DFT results

underdense amorphous InGaZnO<sub>4</sub> of density 5.24 g/cm³, In atom (neighbours O at 2.12, 2.18, 2.19, 2.28 and 2.50 Å; H at 1.83 Å; nearest metal Ga at 2.92 Å; 1.83 Å from the defect) at interstitial H (charge -1; as H on metal; nearest metals In at 1.8 Å, Zn at 2.0 Å, Zn at 2.4 Å, Zn at 2.5 Å and In at 3.2 Å); r2SCAN (remark: such values missed their lab check, which had only other elements; a learned potential made the glass; usually not the lowest form at this charge); indium-115 quadrupolar coupling C_Q: -253 MHz; asymmetry parameter η of the electric field gradient tensor: 0.41
a-In<sub>2</sub>O<sub>3</sub>, In atom (bonded to 5 O at 2.12 to 2.18 Å), pristine, quenched model 1; HSE06 on r²SCAN geometries (remark: such values missed their lab check, which had only other elements; a learned potential made the glass; the sign means little, as η is near 1); indium-115 quadrupolar coupling C_Q: 152 MHz
amorphous InZnO_x (In/Zn = 5/1), In atom (bonded to 6 O at 2.10 to 2.50 Å), pristine, quenched model 1; HSE06 on r²SCAN geometries (remark: such values missed their lab check, which had only other elements; a learned potential made the glass); indium-115 quadrupolar coupling C_Q: 147 MHz
amorphous In-Ga-Zn oxide (In:Ga:Zn = 2:1:2), In atom (bonded to 5 O; 3.82 Å from the defect) at interstitial H (charge -1; as a hydroxyl; nearest metals Zn at 2.4 Å, Ga at 2.5 Å, Ga at 2.6 Å, In at 2.8 Å and Ga at 2.8 Å); HSE06 on r²SCAN geometries (remark: such values missed their lab check, which had only other elements; a learned potential made the glass; the structure isn't a minimum in HSE06; it may ionize in a larger cell; metals trap two of the electrons, and in HSE06 such forms are almost never as stable as charge +1; includes a lasting rearrangement of the glass); indium-115 quadrupolar coupling C_Q: 110 MHz
non-crystalline In–Ga–Zn oxide with [In]:[Ga]:[Zn] = 4:2:3, In atom (bonded to 4 O and 1 H; to 5 O without the defect; 2.32 Å from the defect) at interstitial H (charge -1; as H on metal; nearest metals In at 2.0 Å, In at 2.0 Å, In at 2.3 Å, Zn at 3.0 Å and Zn at 3.0 Å); r2SCAN (remark: such values missed their lab check, which had only other elements; a learned potential made the glass; usually not the lowest form at this charge; includes a lasting rearrangement of the glass); indium-115 quadrupolar coupling C_Q: 221 MHz; asymmetry parameter η of the electric field gradient tensor: 0.64
non-crystalline In–Ga–Zn oxide with [In]:[Ga]:[Zn] = 4:1:1, In atom (bonded to 6 O; 3.77 Å from the defect) (the higher in coupling of 2 such) at an O vacancy (charge +2; the missing O was bonded to 2 In, 1 Ga and 1 Zn; nearest metals Ga at 2.3 Å, In at 2.3 Å, In at 2.5 Å, Zn at 2.7 Å and In at 3.6 Å); HSE06 on r²SCAN geometries (remark: such values missed their lab check, which had only other elements; a learned potential made the glass; includes a lasting rearrangement of the glass); indium-115 quadrupolar coupling C_Q: 295 MHz
non-crystalline In–Ga–Zn oxide with [In]:[Ga]:[Zn] = 2:1:3, In atom (bonded to 5 O; 2.99 Å from the defect) at an O vacancy (charge +2; the missing O was bonded to 2 In and 2 Zn; nearest metals Zn at 2.5 Å, Zn at 2.5 Å, In at 2.5 Å, In at 3.0 Å and Zn at 3.1 Å); LAK on r²SCAN geometries (remark: such values missed their lab check, which had only other elements; a learned potential made the glass); indium-115 quadrupolar coupling C_Q: 311 MHz
amorphous InGaO_x (In/Ga = 1/1), In atom (neighbours O at 2.04, 2.06, 2.09 and 2.23 Å; H at 1.87 Å; nearest metal Ga at 3.00 Å; 1.87 Å from the defect) at an O vacancy holding one H (charge +1; as H on metal; the missing O was bonded to 3 In; nearest metals In at 2.0 Å, In at 2.1 Å, In at 2.5 Å, Ga at 3.2 Å and In at 3.5 Å); HSE06 on r²SCAN geometries (remark: such values missed their lab check, which had only other elements; a learned potential made the glass); indium-115 quadrupolar coupling C_Q: 263 MHz; asymmetry parameter η of the electric field gradient tensor: 0.22
amorphous In-Ga-Zn oxide (In:Ga:Zn = 10:1:1), In atom (bonded to 5 O; 2.87 Å from the defect) at an O vacancy holding two H (charge 0; as two H on metals; the missing O was bonded to 3 In and 1 Zn; nearest metals In at 2.1 Å, In at 2.2 Å, Zn at 2.3 Å, In at 3.1 Å and In at 3.2 Å); LAK on r²SCAN geometries (remark: such values missed their lab check, which had only other elements; a learned potential made the glass); indium-115 quadrupolar coupling C_Q: 262 MHz
non-crystalline In–Ga–Zn oxide with [In]:[Ga]:[Zn] = 2:1:1, In atom (bonded to 6 O and 1 H; to 6 O without the defect; 1.98 Å from the defect) at interstitial H (charge -1; as H on metal; nearest metals Zn at 1.6 Å, In at 2.0 Å, In at 2.4 Å, Zn at 2.8 Å and Ga at 3.7 Å); HSE06 on r²SCAN geometries (remark: such values missed their lab check, which had only other elements; a learned potential made the glass; usually not the lowest form at this charge; includes a lasting rearrangement of the glass); indium-115 quadrupolar coupling C_Q: 152 MHz
amorphous In-Ga-Zn oxide (In:Ga:Zn = 5:1:6), In atom (bonded to 5 O; 2.94 Å from the defect) at interstitial H (charge -1; as a hydroxyl; nearest metals In at 2.2 Å, Zn at 2.4 Å, Zn at 2.5 Å, In at 2.5 Å and In at 2.9 Å); r2SCAN (remark: such values missed their lab check, which had only other elements; a learned potential made the glass; metals trap two of the electrons, and in HSE06 such forms are almost never as stable as charge +1; includes a lasting rearrangement of the glass); indium-115 quadrupolar coupling C_Q: -119 MHz; asymmetry parameter η of the electric field gradient tensor: 0.21
amorphous InGaO_x (In/Ga = 3/1), In atom (bonded to 6 O; 2.74 Å from the defect) at interstitial H (charge +1; as a hydroxyl; nearest metals Ga at 2.5 Å, In at 2.7 Å, Ga at 2.9 Å, Ga at 3.2 Å and In at 3.2 Å); LAK on r²SCAN geometries (remark: such values missed their lab check, which had only other elements; a learned potential made the glass); indium-115 quadrupolar coupling C_Q: -170 MHz
non-crystalline In–Ga–Zn oxide with [In]:[Ga]:[Zn] = 3:1:2, In atom (bonded to 5 O; to 6 O without the defect; 3.69 Å from the defect) at interstitial H (charge -1; as a hydroxyl; nearest metals Zn at 2.3 Å, In at 2.4 Å, In at 2.7 Å, In at 2.8 Å and In at 3.0 Å); r2SCAN (remark: such values missed their lab check, which had only other elements; a learned potential made the glass; metals trap two of the electrons, and in HSE06 such forms are almost never as stable as charge +1; includes a lasting rearrangement of the glass); indium-115 quadrupolar coupling C_Q: 151 MHz; asymmetry parameter η of the electric field gradient tensor: 0.36
non-crystalline In–Ga–Zn oxide with [In]:[Ga]:[Zn] = 2:2:1, In atom (bonded to 6 O at 2.12 to 2.34 Å), pristine, quenched model 6; r²SCAN with semicore states (remark: such values missed their lab check, which had only other elements; a learned potential made the glass); indium-115 quadrupolar coupling C_Q: -161 MHz
amorphous InZnO_x (In/Zn = 1/1), In atom (bonded to 5 O; to 6 O without the defect; 2.75 Å from the defect) at interstitial H (charge -1; as a hydroxyl; nearest metals Zn at 2.7 Å, In at 2.7 Å, In at 2.8 Å, Zn at 2.8 Å and In at 3.0 Å); r2SCAN (remark: such values missed their lab check, which had only other elements; a learned potential made the glass; it may ionize in a larger cell; metals trap two of the electrons, and in HSE06 such forms are almost never as stable as charge +1; includes a lasting rearrangement of the glass); indium-115 quadrupolar coupling C_Q: -328 MHz; asymmetry parameter η of the electric field gradient tensor: 0.87
non-crystalline In–Ga–Zn oxide with [In]:[Ga]:[Zn] = 1:3:2, In atom (bonded to 4 O at 2.02 to 2.08 Å), pristine, quenched model 7; r2SCAN (remark: such values missed their lab check, which had only other elements; a learned potential made the glass); indium-115 quadrupolar coupling C_Q: 106 MHz; asymmetry parameter η of the electric field gradient tensor: 0.62
non-crystalline In–Ga–Zn oxide with [In]:[Ga]:[Zn] = 3:1:1, In atom (bonded to 6 O at 2.06 to 2.31 Å), pristine, quenched model 2; HSE06 on r²SCAN geometries (remark: such values missed their lab check, which had only other elements; a learned potential made the glass); indium-115 quadrupolar coupling C_Q: 87 MHz
amorphous InZnO_x (In/Zn = 2/1), In atom (bonded to 5 O; to 6 O without the defect; 2.63 Å from the defect) at an O vacancy (charge +2; the missing O was bonded to 3 In; nearest metals In at 2.1 Å, In at 2.6 Å, In at 3.4 Å, In at 3.5 Å and In at 3.5 Å); HSE06 on r²SCAN geometries (remark: such values missed their lab check, which had only other elements; a learned potential made the glass); indium-115 quadrupolar coupling C_Q: 207 MHz